Calculated properties

the reaction CH3OH* → CH3O* + H* on Ru(0001) precovered with 1.3 dmpd per nm², 1.59 nm² cell, dmpd: 2,4-dimethylpentadienyl | RPBE//rev-vdW-DF2 (remark: any barrier to entering the layer is left out) | saddle-point energy with respect to the gaseous reactant 0.69 eV
reaction Ni(dmap)2* → Ni(CH3N(CH3)CH2C(CH3)O)(dmap)* + H* on Ni/Si-terminated NiSi(111) precovered with 3.9 I per nm², 1.54 nm² cell, dmap: 1-dimethylamino-2-propoxide | rev-vdW-DF2 (remark: this method missed its lab check on clean surfaces' barriers; the saddle has no imaginary mode on a rigid slab; any barrier to entering the layer is left out) | saddle-point energy with respect to the gaseous reactant -1.66 eV
reaction MoO2(acac)2* → MoO2(CH3C(O)CC(CH3)O)(acac)* + H* on Mo(110) precovered with 4.6 H per nm², 1.75 nm² cell, acac: acetylacetonate | RPBE//rev-vdW-DF2 | saddle-point energy with respect to the gaseous reactant -1.83 eV | difference in gas-referenced transition-state energy between the covered and clean surfaces (covered − clean) 0.21 eV
dissociation of Ir(CH₂CHCH₂)(CO)₃* into Ir(CO)₃* and CH₂CHCH₂* on the Ir(111) surface precovered with CH₂CHCH₂ at 3.1 nm⁻², simulation cell of 1.61 nm² in the surface plane | r2SCAN+rVV10//rev-vdW-DF2 (remark: the same calculation in rev-vdW-DF2 missed its lab check on clean surfaces' barriers; the barrier may be far too high, as the path may not begin at the reactant's lowest pose) | saddle-point energy with respect to the gaseous reactant -2.89 eV
elementary step SiCl₄* → SiCl₃* + Cl* on C54-phase TiSi₂(111) (Si termination) with Cl pre-adsorbed at 10.3 per nm², simulation cell of 1.36 nm² in the surface plane | RPBE//rev-vdW-DF2 (remark: the layer has a lower arrangement that the search missed; the barrier may be too high, as the path starts above the reactants' lowest state; the surface itself rearranges; counts from the reactant's rearranged layer; the top may be too high, as its layer is in a higher form than the reactant's; may include a further rebuilding of the surface; the barrier may be too low, as DFT didn't follow the whole path) | saddle-point energy with respect to the gaseous reactant 2.91 eV
reaction SiH3N(CH3)2* → SiH2N(CH3)2* + H* on Si-terminated PtSi(011) (axes b < a < c) precovered with 3.8 N(CH3)2 per nm², simulation cell of 1.58 nm² in the surface plane | RPBE//rev-vdW-DF2 (remark: any barrier to entering the layer is left out) | saddle-point energy with respect to the gaseous reactant 2.07 eV
the reaction Mo(PF3)6* → Mo(PF3)5* + PF3* on Si-terminated tetragonal MoSi2(112) precovered with 1.2 N(CH3)2 per nm², 1.65 nm² cell | RPBE//rev-vdW-DF2 | saddle-point energy with respect to the gaseous reactant 1.93 eV | difference in gas-referenced transition-state energy between the covered and clean surfaces (covered − clean) -0.04 eV
reaction CoCp(CO)2* → Co(CO)2* + (Cp)* on Si-terminated CoSi2(111) precovered with 2.7 N(CH3)2 per nm², simulation cell of 1.49 nm² in the surface plane | RPBE//rev-vdW-DF2 (remark: a lower path may have been missed; the saddle is mainly another motion than the bond's breaking; DFT didn't follow the whole path) | saddle-point energy with respect to the gaseous reactant 1.63 eV